First-principles data

We ran scalar-relativistic PBE0 on an isolated neutral Sb–Cs atom pair (state: lowest found, energy reference: free atoms) (remark: not checked against measurements) and found that its two-body interaction energy at 0.35 Å separation is 10015.5 eV, its two-body interaction energy at 0.4 Å separation is 7019.6 eV, its two-body interaction energy at 0.45 Å separation is 5040.7 eV, its two-body interaction energy at 0.5 Å separation is 3719.2 eV, its two-body interaction energy at 0.6 Å separation is 2074.8 eV and its two-body interaction energy at 0.7 Å separation is 1239.5 eV.

We ran scalar-relativistic CCSD(T) on an isolated pair of neutral Fe and I atoms (lowest electronic state found, relative to the separate atoms) (remark: not checked against measurements; less sure, as one determinant describes the pair poorly) and found that its two-body interaction energy at 1.2 Å separation is 69.63 eV and its two-body interaction energy at 2.2 Å separation is -1.546 eV.

We ran scalar-relativistic r²SCAN on an isolated pair of neutral Mg and Y atoms (lowest electronic state found, relative to the separate atoms) (remark: not checked against measurements) and found that its two-body interaction energy at 1.8 Å separation is 6.480 eV, its two-body interaction energy at 2 Å separation is 3.457 eV, its two-body interaction energy at 2.2 Å separation is 1.719 eV, its two-body interaction energy at 2.4 Å separation is 0.684 eV, its two-body interaction energy at 2.6 Å separation is 0.116 eV and its two-body interaction energy at 2.8 Å separation is -0.146 eV.

When an isolated neutral Zr–Ru atom pair (state: lowest found, energy reference: free atoms) is calculated with scalar-relativistic CCSD(T) (remark: not checked against measurements; less sure, as one determinant describes the pair poorly), the two-body interaction energy at 0.45 Å separation is 3558.2 eV, the two-body interaction energy at 0.8 Å separation is 516.2 eV, the two-body interaction energy at 1.2 Å separation is 60.47 eV, the two-body interaction energy at 1.3 Å separation is 33.33 eV, the two-body interaction energy at 1.4 Å separation is 16.58 eV and the two-body interaction energy at 1.5 Å separation is 6.356 eV.

We ran scalar-relativistic LDA on an isolated neutral Li–Zn atom pair (state: lowest found, energy reference: free atoms) (remark: not checked against measurements) and found that its two-body interaction energy at 0.07 Å separation is 10995.7 eV, its two-body interaction energy at 0.1 Å separation is 6441.7 eV, its two-body interaction energy at 0.125 Å separation is 4497.6 eV, its two-body interaction energy at 0.15 Å separation is 3282.1 eV, its two-body interaction energy at 0.2 Å separation is 1882.5 eV and its two-body interaction energy at 0.25 Å separation is 1154.6 eV.

When an isolated neutral Ga–Ru atom pair (state: lowest found, energy reference: free atoms) is calculated with scalar-relativistic LDA (remark: not checked against measurements), the two-body interaction energy at 0.7 Å separation is 606.8 eV, the two-body interaction energy at 0.8 Å separation is 360.9 eV, the two-body interaction energy at 0.9 Å separation is 223.0 eV, the two-body interaction energy at 1 Å separation is 139.4 eV, the two-body interaction energy at 1.1 Å separation is 87.17 eV and the two-body interaction energy at 1.2 Å separation is 54.23 eV.

When an isolated neutral K–Bi atom pair (state: lowest found, energy reference: free atoms) is calculated with scalar-relativistic Hartree-Fock (remark: not checked against measurements), the two-body interaction energy at 0.3 Å separation is 9077.4 eV, the two-body interaction energy at 0.35 Å separation is 6129.5 eV, the two-body interaction energy at 0.4 Å separation is 4249.1 eV, the two-body interaction energy at 0.45 Å separation is 3024.4 eV, the two-body interaction energy at 0.5 Å separation is 2218.4 eV and the two-body interaction energy at 0.6 Å separation is 1275.9 eV.

We ran scalar-relativistic PBE0 on an isolated pair of neutral Ni and I atoms (lowest electronic state found, relative to the separate atoms) (remark: not checked against measurements) and found that its two-body interaction energy at 0.3 Å separation is 9096.3 eV, its two-body interaction energy at 0.35 Å separation is 6113.4 eV, its two-body interaction energy at 0.4 Å separation is 4289.9 eV, its two-body interaction energy at 0.45 Å separation is 3058.6 eV, its two-body interaction energy at 0.5 Å separation is 2177.3 eV and its two-body interaction energy at 0.6 Å separation is 1173.9 eV.

We ran scalar-relativistic ωB97M-V on an isolated neutral Rb–Sb atom pair (state: lowest found, energy reference: free atoms) (remark: not checked against measurements) and found that its two-body interaction energy at 0.7 Å separation is 959.1 eV, its two-body interaction energy at 0.8 Å separation is 582.7 eV, its two-body interaction energy at 0.9 Å separation is 363.3 eV, its two-body interaction energy at 1 Å separation is 236.0 eV, its two-body interaction energy at 1.1 Å separation is 158.7 eV and its two-body interaction energy at 1.2 Å separation is 109.0 eV.

We ran scalar-relativistic ωB97M-V on an isolated neutral V–Pt atom pair (state: lowest found, energy reference: free atoms) (remark: not checked against measurements) and found that its two-body interaction energy at 0.3 Å separation is 9979.0 eV, its two-body interaction energy at 0.35 Å separation is 6659.4 eV, its two-body interaction energy at 0.4 Å separation is 4542.9 eV, its two-body interaction energy at 0.45 Å separation is 3184.9 eV, its two-body interaction energy at 0.5 Å separation is 2297.9 eV and its two-body interaction energy at 0.6 Å separation is 1264.6 eV.

We ran scalar-relativistic PBE0 on an isolated neutral F–Ar atom pair (state: lowest found, energy reference: free atoms) (remark: not checked against measurements) and found that its two-body interaction energy at 0.1 Å separation is 11918.9 eV, its two-body interaction energy at 0.125 Å separation is 8366.8 eV, its two-body interaction energy at 0.15 Å separation is 6171.2 eV, its two-body interaction energy at 0.2 Å separation is 3640.5 eV, its two-body interaction energy at 0.25 Å separation is 2290.1 eV and its two-body interaction energy at 0.3 Å separation is 1520.3 eV.

When an isolated neutral P–Zr atom pair (state: lowest found, energy reference: free atoms) is calculated with scalar-relativistic CCSD(T) (remark: not checked against measurements), the two-body interaction energy at 0.6 Å separation is 658.8 eV, the two-body interaction energy at 0.7 Å separation is 407.3 eV, the two-body interaction energy at 0.8 Å separation is 266.5 eV, the two-body interaction energy at 0.9 Å separation is 175.5 eV, the two-body interaction energy at 1 Å separation is 114.4 eV and the two-body interaction energy at 1.1 Å separation is 73.28 eV.

When an isolated neutral Na–Cu atom pair (state: lowest found, energy reference: free atoms) is calculated with scalar-relativistic CCSD(T) (remark: not checked against measurements), the two-body interaction energy at 0.15 Å separation is 10726.1 eV, the two-body interaction energy at 0.2 Å separation is 6122.2 eV, the two-body interaction energy at 0.25 Å separation is 3895.3 eV, the two-body interaction energy at 0.3 Å separation is 2578.6 eV, the two-body interaction energy at 0.35 Å separation is 1730.7 eV and the two-body interaction energy at 0.4 Å separation is 1197.6 eV.

When an isolated pair of neutral Mg and La atoms (lowest electronic state found, relative to the separate atoms) is calculated with scalar-relativistic MP2 (remark: not checked against measurements), the two-body interaction energy at 2 Å separation is 4.963 eV, the two-body interaction energy at 2.2 Å separation is 2.774 eV, the two-body interaction energy at 2.6 Å separation is 0.695 eV and the two-body interaction energy at 2.8 Å separation is 0.336 eV.

We ran scalar-relativistic CCSD(T) on a neutral V atom interacting with a second neutral V atom in vacuum (state: lowest found, energy reference: free atoms) (remark: not checked against measurements) and found that its two-body interaction energy at 0.6 Å separation is 527.3 eV, its two-body interaction energy at 0.7 Å separation is 281.2 eV, its two-body interaction energy at 0.8 Å separation is 156.2 eV, its two-body interaction energy at 0.9 Å separation is 89.01 eV, its two-body interaction energy at 1 Å separation is 51.15 eV and its two-body interaction energy at 1.1 Å separation is 28.41 eV.

When an isolated neutral Al–Sr atom pair (state: lowest found, energy reference: free atoms) is calculated with scalar-relativistic ωB97M-V (remark: not checked against measurements), the two-body interaction energy at 0.2 Å separation is 9326.9 eV, the two-body interaction energy at 0.25 Å separation is 5792.3 eV, the two-body interaction energy at 0.3 Å separation is 3773.1 eV, the two-body interaction energy at 0.35 Å separation is 2581.6 eV, the two-body interaction energy at 0.4 Å separation is 1847.7 eV and the two-body interaction energy at 0.45 Å separation is 1369.7 eV.